Simulation summary

With r²SCAN, we obtain for koechlinite (Bi2MoO6) a bulk elastic modulus of 46 GPa.